Computed values

Formula  Space group  System  Method  Remark  Result  observed
ordered NaMg$_{0.5}$Zn$_{0.5}$As  P$\bar{4}$m2  -  optB88-vdW  -  mean atomic volume 22 A^3/atom  -
NaCaP  P4/nmm  -  PBEsol  -  heat of formation -0.8 eV per atom  -
ordered In$_{0.75}$Ga$_{0.25}$Sb$_{0.25}$P$_{0.25}$As$_{0.5}$  Cm  -  LDA  -  arithmetic mean of the Voigt and Reuss shear moduli 28.38 GPa; Young's modulus (Voigt–Reuss–Hill average) 73.45 GPa; highest phonon frequency at q = 0 for the cell used in the calculation 317.7 cm-1; VRH Poisson's ratio 0.294; empirical Vickers hardness estimate 4.286 GPa; polycrystalline longitudinal sound velocity 4.197 km s⁻¹  -
NaMgAs  P4/nmm  -  LDA  -  theoretical E$_{gap}$ 0.8 eV  -
Pb$_{2}$SrTl$_{2}$Se$_{4}$  C2/m  -  PBEsol  doubtful  one-third of the trace of the high-frequency dielectric tensor 11.25; n$_{∞}$ (orientational average) 3.354  -
Ir$_{2}$Ru$_{4}$WTa  C2/m  -  r2SCAN+SOC  -  mean atomic volume 14 A^3/atom  -
SnO (tin(II) oxide)  P6$_{3}$mc  -  DD-RSH-CAM  -  theoretical E$_{gap}$ 2.1 eV  SnO (P4/nmm): band gap = 0.7 eV
Al2In3P4Sb  R3m  -  vdW-DF-cx  -  DOS within ~0.2 eV of E$_{F}$ 0.081 states/eV per atom  -
Au (gold)  Fm$\bar{3}$m  biaxially strained by +1.5% in the (111) plane  EAM (force field)  -  E(ε) − E(0) 4.126 meV atom⁻¹; mean in-plane stress σ$_{∥}$ (positive = tensile) 2.491 GPa  -
AlSrSi  I4$_{1}$md  constrained to the SrGaSi lattice  PBEsol  -  phonon-induced electrical resistivity parallel to the basal plane at room temperature 67.44 micro-ohm cm; phonon-limited electrical resistivity ρ$_{c}$ at room temperature 73.17 micro-ohm cm; e-ph coupling constant 0.857; conduction-electron mean free path at room temperature 3.032 nm  -
Cd$_{2}$Pt$_{3}$  P$\bar{3}$m1  -  r2SCAN+SOC  -  heat of formation -0.2 eV per atom  -
ordered Ga$_{0.5}$Al$_{1.5}$NSb  P3m1  -  PET-OMat-S (machine-learned potential)  -  mean atomic volume 18 A^3/atom  -
Al$_{3}$RuW$_{2}$  P6$_{3}$/mmc  -  HSE06  -  theoretical E$_{gap}$ 0.0 eV  -
K$_{3}$SbS$_{2}$Se$_{2}$  Fmm2  -  PET-OMAD-S+D3(BJ) (machine-learned potential)  -  compression modulus 18 GPa  -
ZnMgCdSSe$_{2}$  Cc  +1.5% uniaxial deformation along [010], cell otherwise fixed  r2SCAN  -  mean nearest-neighbour distance 2.445 angstrom; minimum first-shell coordination distance d$_{min}$ of Zn 2.352 angstrom; maximum first-shell bond length around zinc 2.485 angstrom  -
RhMgRbH$_{6}$  F$\bar{4}$3m  -  mBEEF  doubtful  harmonic mean of the directional hole effective masses 4.522 mₑ  -